DFT results

Calculations on PtSBr2 [#11] (+2% equibiaxial strain in (100)) with HSE06 yield a calculated lowest direct bandgap of 2.154 eV. With HSE06+D3(BJ), we obtain for VSnS2Se2 [#164] (-2% equibiaxial strain in (0001)) a largest local magnetic moment (spin contribution) of 1.293 μ_B, an elastic strain energy of 8.609 meV per atom and a mean in-plane stress σ∥ (positive = tensile) of -3.424 GPa. Calculations on TaSi [#109] with r²SCAN yield a calculated band gap Eg of 0.0 eV. Calculations on YCoAl2 [#63] (at the lattice parameters of YPdAl2) with HSE06 yield a calculated band gap Eg of 0.0 eV. Calculations on Ti4C3 [C2/m] (on the lattice of V4C3) with r²SCAN yield an average nearest-neighbor distance ⟨dNN⟩ of 2.013 angstrom and an average first-shell bond length around the Ti site of 2.050 angstrom. Calculations on Sr2SH2 [#139] with r²SCAN yield an E_f of -1.3 eV atom⁻¹. With PET-MAD-S 1.6 (machine-learned potential), we obtain for Mg6Pd2Ga [P-3m1] a polycrystalline shear modulus in the Voigt-Reuss-Hill approximation of 20.75 GPa, a VRH-averaged elastic modulus E of 55.68 GPa, an elastic constant C11 of 110.4 GPa, an elastic constant C12 of 53.65 GPa, an elastic constant C13 of 24.71 GPa and an elastic constant C33 of 105.3 GPa. Calculations on Li2Nb2Se3Te [#156] with HSE06 yield a calculated lowest direct bandgap of 1.193 eV. Calculations on TiCu3 [#139] (at the lattice parameters of TiAl3) with r²SCAN yield a net magnetization of 0.2 μ_B/atom. With MS-PBEl, we obtain for Zr2Ti3Ir [#166] an E_f of -0.5 eV atom⁻¹. Calculations on Mg3ZnSe4 [#166] with HISS+SOC yield an average electron effective mass of 0.27 m0. With HSE06, we obtain for BaSiF6 [R-3m] (+1% uniaxial strain along [0001]) a lowest zone-centre optic mode frequency (negative when imaginary) of 35.59 cm⁻¹. Calculations on KLaO2 [#166] with PBEsol yield an average electron effective mass of 0.82 m0. With PBEsol, we obtain for LiO8 [#8] (at a pressure of 1.5 GPa) (remark: without LO-TO splitting) an ω_max(Γ) of 1514 cm⁻¹. With PBEsol, we obtain for Cu2AlSi2 [#164] an E_f of 0.1 eV atom⁻¹. Calculations on Ba2FeO2F2 [#139] (at the lattice parameters of Sr2FeO2F2) with HSE03 (remark: doubtful) yield a calculated band gap Eg of 1.4 eV. With HISS, we obtain for SrInAlTeSe3 [#39] a calculated band gap Eg of 2.5 eV. Calculations on MgScIrCu [#216] with mBEEF yield a DOS within ~0.2 eV of EF of 0.513 states/eV per atom and an average band velocity magnitude at EF of 5.243 10⁵ m/s. Calculations on CaMgHf2O6 [#44] with PBEsol yield a transverse sound velocity vt of the polycrystalline aggregate of 3.561 km s⁻¹ and a Debye characteristic temperature from elastic data of 514.1 K. With HSE06+BSE, we obtain for Mg3CdO4 [#44] a real part of the complex refractive index at 589 nm with excitonic effects of 1.924. With GFN1-xTB (tight binding), we obtain for TiSi5C6 [#156] a calculated band gap Eg of 0.5 eV. Calculations on ZrF2 (zirconium(II) fluoride) [#160] with PET-MAD-S 1.6+D3(BJ) (machine-learned potential) yield a Γ-point frequency of the computational cell's topmost phonon branch of 470.2 cm⁻¹. Calculations on half-Heusler VCoSn [#216] with PET-OMAD-S (machine-learned potential) yield a polycrystalline shear modulus in the Voigt-Reuss-Hill approximation of 54.74 GPa, a VRH-averaged elastic modulus E of 147.3 GPa, an elastic constant C11 of 270.1 GPa, an elastic constant C12 of 103.7 GPa, an elastic constant C44 of 41.10 GPa and an isotropic Poisson ratio (VRH) of 0.346. With HSE06, we obtain for La2SeSO6Cl2 [#6] a calculated band gap Eg of 5.6 eV.